Computed values

4H-silicon carbide (P63mc), C_Si–V_Si, 4H polytype, charge -2, spin 1, on the hexagonal site of Si and the quasi-cubic site of Si, about C1 symmetry, nucleus: C with 4 Si at 1.87 to 1.90 Å, 2.92 Å from the atom with the most spin, mean of 2 alike by HSE06 hybrid DFT -> smallest-magnitude principal component of the carbon-13 HFC tensor 8.73 MHz, intermediate-magnitude principal value of the ¹³C hyperfine tensor 8.80 MHz, principal ¹³C hyperfine coupling constant of largest magnitude 14.0 MHz, core spin-polarisation contribution to the ¹³C Fermi contact term -1.50 MHz
cyclo[C(CH2CH3)CH2CH2CH2CH] adsorbed on Ni/Si-terminated NiSi(111) by optB88-vdW//rev-vdW-DF2 (remark: the same calculation in rev-vdW-DF2 missed its lab check on binding energies) -> harmonic free energy of adsorption at 10 Pa and 200 °C -0.24 eV, harmonic free energy of adsorption at 10 Pa and 300 °C 0.06 eV, harmonic free energy of adsorption at 10 Pa and 400 °C 0.35 eV
(-301) twin boundary in monoclinic HfO2 by r2SCAN meta-GGA (remark: a lower structure may exist) -> radius of the largest empty sphere, measured to the nearest atom center 2.55 Å
the gas-phase dissociative electron attachment e⁻ + AuMe(PMe3) → Au(PMe3) + CH3⁻ by ωB97M-V//ωB97X-D3(BJ) (remark: not checked against measurements) -> minimum energy thermochemically required for the reaction at 0 K 3.23 eV